First-principles data

Formula	Symmetry	System	Theory	Remark	Result
Rb2Li2GeO4	C2/m, #12	using the Rb2Li2PbO4 cell parameters	HSE	-	theoretical VBM–CBM gap 3.40 eV
Cd2Si2PSbAs2	C2, #5	-	SG4	-	ΔHf -0.03 eV atom⁻¹
KAuS2	P4/mbm, #127	-	M08-SO	-	theoretical VBM–CBM gap 4.39 eV
Mg3Zn3S2Se2Te2	C2, #5	-	GGA-PBEsol	-	ΔHf -0.87 eV atom⁻¹
BaY2O3	C2/m, #12	-	SevenNet-0 (machine-learned potential)	-	Debye characteristic temperature from elastic data 312.6 K
Ti2PdAg	Fm-3m, #225	using the Sc2PdAg cell parameters	MACE-MPA-0 (machine-learned potential)	-	frequency of the lowest Γ-point optical mode (negative values denote imaginary frequencies) -52.63 1/cm
K2Li2SnTe4	C222, #21	-	r²SCAN+D3(BJ)-ATM	doubtful	static dielectric constant κ 10.5
CsCl-type CaPd	-	-	r²SCAN	-	electronic DOS in a window of about ±0.2 eV centered on the Fermi energy 0.370 states/eV per atom